Mo2S3Se [P21/m] / PBE+D3(BJ) / energy difference ΔE with respect to the Pmm2 ordered configuration: -0.320 meV/atom
double perovskite ScBa2TaO6 [Fm-3m], P4/mmm order with 100% unlike pairs / PW91 / energy difference ΔE with respect to the Pmm2 ordered configuration: -57.41 meV/atom